FrS$_{3}$ (space group #2); r2SCAN+rVV10; nearest neighbours (S–S): 2.03 Å; nearest neighbours (Fr–S): 3.57 Å
La2Pd5Sn2 (space group P4/mmm); DFT (r2SCAN); interband ε2 (3 eV): 11; interband ε2 (5 eV): 6.9
ThTi2O6 (space group C2/c); DFT (r2SCAN); mean Bader charge (Th): 2.89 e; mean Bader charge (Ti): 2.33 e; mean Bader charge (O): -1.26 e
CuNbS$_{3}$ (space group #62); r2SCAN with spin–orbit coupling; valence spin splitting: 0.00 meV; valence spin splitting coefficient α: 0.00 eV Å; conduction spin splitting: 0.00 meV; conduction spin splitting coefficient α: 0.00 eV Å
Rh(NH3)3Cl3 (space group P21/m); r2SCAN+rVV10; electron density of states mass: 6.2 m_e; effective density of conduction states at 300 K: 3.9e+20 per cm³; distance to the next conduction band: 0.00 eV; hole mass: 5.0 m_e; hole density of states mass: 6.1 m_e; effective density of valence states at 300 K: 3.8e+20 per cm³
Ge$_{2}$PdSc$_{2}$ (space group #127); DFT (r2SCAN); states at the Fermi level: 0.59 per eV per atom
CaPd2Pt (space group R-3m); DFT (r2SCAN); permittivity at 633 nm (ε1): -8.9; permittivity at 633 nm (ε2): 19
B$_{4}$Fe$_{2}$Mo (space group #71); DFT (r2SCAN); resistivity times mean free path along worst axis: 22.8 ×10⁻¹⁶ Ω m²
C$_{4}$H$_{8}$CuN$_{4}$O$_{8}$ (space group #15); hybrid DFT (HSE06); sizes of the largest moments within atomic spheres (Cu): 0.77 μB
V2CrAs4 (space group C2/m); DFT (r2SCAN); net magnetic moment: 0.58 μB per atom
Ni$_{2}$PtSe$_{4}$ (space group #227); DFT (r2SCAN); states at the Fermi level per eV per atom of its element (Ni 3d): 0.55; states at the Fermi level per eV per atom of its element (Pt 5d): 0.45; states at the Fermi level per eV per atom of its element (Se 4p): 0.38
HfSn$_{3}$Ti$_{5}$ (space group #193); DFT (r2SCAN); formation energy: -0.38 eV per atom
AuGa$_{2}$Zn$_{5}$ (space group #8); DFT (r2SCAN); resistivity times mean free path along worst axis: 16.0 ×10⁻¹⁶ Ω m²
PtTa$_{14}$ (space group #136); DFT (r2SCAN); formation energy: -0.13 eV per atom
Ag$_{2}$BaInPd (space group #44); DFT (r2SCAN); quadrupole coupling size (Pd): 71.8 MHz; highest NQR line (Pd): 20.6 MHz; field gradient Vzz (In): 6.95 ×10²¹ V/m²; field gradient's asymmetry (In): 0.69; quadrupole coupling size (In): 130 MHz; highest NQR line (In): 20.8 MHz
La2AuAlTe5 (space group Cmc21); r2SCAN+rVV10; electrons per atom (filled shells, La 5d): 1.9; electrons per atom (filled shells, La 4f): 0.2; band centre from the valence band top (filled shells, La 4f): -1.64 eV; electrons per atom (filled shells, Au 5d): 9.7; band centre from the valence band top (filled shells, Au 5d): -4.53 eV; electrons per atom (filled shells, Al 3p): 1.9
Ba3SrCa2Te6 (space group C2/m); r2SCAN+rVV10; electron density of states mass: 0.95 m_e; effective density of conduction states at 300 K: 2.3e+19 per cm³; distance to the next conduction band: 0.44 eV; hole mass: 0.63 m_e; hole density of states mass: 0.68 m_e; effective density of valence states at 300 K: 1.4e+19 per cm³
Co$_{4}$GaSe$_{8}$ (space group #216); DFT (r2SCAN); shear modulus: 18.1 GPa; Young's modulus: 50.1 GPa; Poisson ratio: 0.38; density: 6.13 g/cm³; hydrostatic bulk modulus: 71.1 GPa; universal anisotropy index: 0.14
Na2Pb2US6 (space group C2/m); r2SCAN+rVV10; volume: 25.4 Å³ per atom
Mo$_{5}$O$_{14}$ (space group #2); r2SCAN+U; hole mass (along [1−10]): 0.44 m_e; hole mass (at 13° from [110]): 6.7 m_e
In$_{4}$Zn (space group #87); DFT (r2SCAN); colour CIELAB (L*): 97; colour CIELAB (a*): 0.00; colour CIELAB (b*): 0.00; colour CIELAB (C*): 0.00
Fr2TlCoF6 (space group Immm); r2SCAN+U shifted to the HSE06 gap; onset of direct absorption at 10 per μm: 4.00 eV; direct absorption at 589 nm: 0.00 per μm; efficiency of an ideal solar cell 0.5 μm thick by direct absorption: 5.9 %
Mg8Ga2Al (space group Immm); DFT (r2SCAN); plasma frequency: 5.41 eV; rms Fermi velocity: 8.02 ×10⁵ m/s; resistivity times mean free path: 14.4 ×10⁻¹⁶ Ω m²; lowest plasma frequency: 5.21 eV; highest plasma frequency: 5.61 eV; resistivity times mean free path along best axis: 13.5 ×10⁻¹⁶ Ω m²
CaSb$_{4}$Sr (space group #6); r2SCAN+rVV10; states at the Fermi level: 0.13 per eV per atom
MgSc2I6 (space group C2/m); r2SCAN+rVV10; mean Bader charge (Mg): 1.67 e; mean Bader charge (Sc): 1.48 e; mean Bader charge (I): -0.77 e
AuGeMg$_{4}$ (space group #123); DFT (r2SCAN); permittivity at 633 nm (ε1): -2.4; permittivity at 633 nm (ε2): 7.7
Ti4SnC2As (space group P-6m2); DFT (r2SCAN); quadrupole coupling size (As): 70.2 MHz; highest NQR line (As): 35.1 MHz
AgPd$_{6}$Zn (space group #12); DFT (r2SCAN); formation energy: -0.19 eV per atom
ScNi4Ga (space group F-43m); DFT (r2SCAN); states at the Fermi level: 0.74 per eV per atom
V$_{3}$Zn$_{2}$ (space group #139); DFT (r2SCAN); log moment slope with log volume: 4.42; hydrostatic bulk modulus: 119 GPa
Ir$_{3}$Nb$_{2}$Ti (space group #65); DFT (r2SCAN); nearest neighbours (Ti–Ir): 2.66 Å; nearest neighbours (Nb–Ir): 2.70 Å
CaAu2GaSn (space group P4/nmm); DFT (r2SCAN); states at Fermi level with spin-orbit coupling: 0.38 per eV per atom